Calculations on YAuSi (P6₃/mmc, #194) with DFT-r2SCAN yield an ε_2 at 0.5 eV excluding the intraband (Drude) term of 33, an ε_2 at 0.75 eV excluding the intraband (Drude) term of 41, an ε_2 at 1 eV excluding the intraband (Drude) term of 28, an ε_2 at 1.25 eV excluding the intraband (Drude) term of 23, an ε_2 at 1.5 eV excluding the intraband (Drude) term of 17 and an ε_2 at 2 eV excluding the intraband (Drude) term of 13.
Calculations on Nb4GaSb2 (I4/mcm) with DFT-r2SCAN yield a resistivity–mean free path product along the worst axis of 60.4 ×10⁻¹⁶ Ω m².
With DFT-HSE06, we obtain for K₄ThMo₄O₁₆ (I4₁/a, #88) a computed band gap of 5.55 eV.
With DFT-r2SCAN, we obtain for Ba₃Sr₃Ag₂Zn (Amm2, #38) an electric field gradient (EFG) V_zz at silver nuclei of -3.72 ×10²¹ V/m², a η_Q(Ag) of 0.22, an electric field gradient (EFG) V_zz at zinc nuclei of 0.58 ×10²¹ V/m², a η_Q(Zn) of 0.30, a Zn quadrupolar coupling magnitude of 1.72 MHz and a highest nuclear quadrupole resonance frequency of zinc of 0.508 MHz.
Calculations on Y3Ir2Cu2Si4 (Immm) with DFT-r2SCAN yield an ε_2 at 3 eV excluding the intraband (Drude) term of 10 and an ε_2 at 5 eV excluding the intraband (Drude) term of 9.9.
With r2SCAN+U+rVV10, we obtain for HfVI₆ (P-31m, #162) an effective hole mass parallel to the ab plane of 10 m₀ and a hole effective mass along c of 6.6 m₀.
With r2SCAN with spin–orbit coupling, we obtain for Rb₃Ca₂Br₇ (I4/mmm, #139) a valence-band spin splitting of 0.00 meV, a spin-splitting parameter α of the valence band of 0.00 eV Å, a spin splitting Δ_CB of 0.00 meV and a SOC-induced spin-splitting parameter α (conduction band) of 0.00 eV Å.
With DFT-r2SCAN, we obtain for RbLiZn3O4 (Cm) a Zn–O nearest-neighbor distance of 1.91 angstrom, a Li–O nearest-neighbor distance of 1.93 angstrom and a Rb–O nearest-neighbor distance of 2.90 angstrom.
With DFT-r2SCAN, we obtain for ordered Hf₁.₅Ti₀.₅BiP (P3m1, #156) an elastic constant C11 of 180 GPa, an elastic constant C12 of 72.9 GPa, an elastic constant C13 of 87.6 GPa, an elastic constant C33 of 197 GPa, an elastic constant C44 of 102 GPa and an elastic constant C14 of 4.7 GPa.
Calculations on Na₃Tl₄AgI₈ (R-3m, #166) with r2SCAN+rVV10 yield a 6s-projected electron count per Tl site in the occupied bands of 2.0, a DOS-weighted average of E − E_VBM over occupied Tl 6s states of -4.29 eV, a 6p-projected electron count per Tl site in the occupied bands of 1.0, a 4d-projected electron count per Ag site in the occupied bands of 9.9, a DOS-weighted average of E − E_VBM over occupied Ag 4d states of -2.73 eV and a 5p-projected electron count per I site in the occupied bands of 5.4.
Calculations on CoVAsO₆ (P-31c, #163) with r2SCAN+U yield a band gap pressure coefficient of -19.4 meV/GPa, a computed V(dE_g/dV) of 2.88 eV, a computed change in the smallest direct energy gap per unit volumetric strain of 3.48 eV, a volume dependence of the magnetic moment, ∂ln m/∂ln V of 0.06 and a bulk modulus of 148 GPa.
Calculations on Ta₅S₈ (P6₃/mmc, #194) with DFT-r2SCAN (remark: metallic, and in good metals electrons carry most of the heat) yield a Pugh's ductility index (B/G) of 1.45, a P-wave velocity V_P of 4.98 km s⁻¹, a shear sound velocity of 2.99 km s⁻¹, a mean sound speed of 3.31 km s⁻¹, a Debye temperature of 372 K and a minimal lattice thermal conductivity (k_min) of 0.87 W/mK.